V₅Si (Cmmm, #65), (010) surface, 6.1-Å-thick slab | r2SCAN | mean distance to the nearest neighbour: 2.517 Å | distance between the film's outermost nuclei: 4.066 Å | shortest distance between two atoms: 2.471 Å
CoSi₃₁ (R3, #146), short dopant–dopant distance | r2SCAN | lattice constant a: 18.76 Å | lattice constant c: 11.30 Å | shortest distance between the two Co atoms: 2.258 Å
Bi₂La₃S (P3̄m1, #164) | PBEsol | lowest optical phonon at the zone centre (negative if imaginary): 63.85 cm⁻¹
FeMnSi₂ (P4/mmm, #123), Co_{Fe} center, 1 out of 8 | HSE12s | density of states within about 0.4 eV of the Fermi level: 0.330 states/eV per atom
CrOF₃ (P4₁, #76), vanadium replacing chromium, 1 out of 8 | r²SCAN+rVV10 | net spin moment of the cell: 7 μB | largest spin moment on one atom: 0.929 μB
InAu₄Sc₂Mg, (112̄0)-oriented film, slab thickness ca. 12 Å, Miller indices {110} in the underlying cubic lattice, Ga substitution at the outermost In positions | HSEsol | density of states within about 0.2 eV of the Fermi level: 0.396 states/eV per atom
SnAuSbTe₃ (P2₁/m, #11) | PBEsol | shortest distance between two atoms: 2.742 Å
Ti₆Ge₂Si (P31m, #157) | MS-B86bl | density of states within about 0.4 eV of the Fermi level: 0.664 states/eV per atom
GaCuNiRh (F4̄3m, #216) | HISS | theoretical band gap: 0.00 eV
Sr3P2 (P-3m1), (10-10) surface, 8.8 Å film | PBEsol | surface energy: 1.06 J/m2
AgRbBr₃ (I4/m, #87), V_{Ag}⁰ center (site 2 of 2), 30-site supercell, all Δμ = 0 relative to the elemental phases | HSE06 (remark: doubtful: it includes the strain energy of another functional's geometry) | formation energy: 1.84 eV
Ta₂CuO₆ (Imm2, #44), (100) surface, 11.3-Å-thick slab | r²SCAN+D3(BJ)-ATM | largest spin moment on one atom: 0.644 μB